DFT results

RPBE ΔSCF on r2SCAN+rVV10 geometries gives a surface Ta atom (bonded to H and 3 N; level with the adsorbate-free surface's top heavy atom; one of 3 alike) beside reacted iPrOH (split into C3H7O (on Ta) and H (on Ta)) on bare θ-TaN(0001), ending in Ta (coverage 1.12 per nm²) (remark: its lab check passed, but had no case like this; the surface is metastable, as it has a lower form; other products may be lower) a XPS chemical shift of Ta 4f7/2 from the substrate component of -0.72 eV. PBEsol ΔSCF on r2SCAN+rVV10 geometries predicts that a Ta atom (bonded to 5 F, and to O of the surface) of intact adsorbed TaF5 on Si(100)-(2×1):H,OH with one of each on every dimer and all OH along the same edge of the row (coverage 0.85 per nm²) (remark: not checked against measurements; the surface is metastable, as it has a lower form; less sure, as electrons probably drifted into a level that the hole pulls down; less sure for a transition metal in a compound) has a ΔE$_B$(Ta 4f7/2) relative to Ta bound to 5 F in TaF$_5$(g) of -3.78 eV. RPBE ΔSCF on r2SCAN+rVV10 geometries predicts that a Ta atom (in C8H24N4Ta; bonded to 4 N, and to W of the surface) of the adsorbed product of the step Ta(NMe2)5 → Ta(NMe2)4* + NMe2* on bare W(110) surface (coverage 0.88 per nm²) (remark: not checked against measurements; the product may have lower forms; less sure for a transition metal in a compound) has a core-level Ta 4f7/2 binding-energy shift (relative to Ta bonded to 5 N in gaseous Ta(NMe2)5, after adding the adsorbate-free surface's work function) of -0.60 eV.